DFT results

DFT-LDA predicts that S1 Se1 Ti1 (Pc) (remark: doubtful: it includes the strain energy of another functional's geometry) has an energy relative to the I212121 order of 0.002 meV/atom.